Simulation summary

PBEsol run on Ti3W2 (R-3m) finished: theoretical Eg = 0.00 eV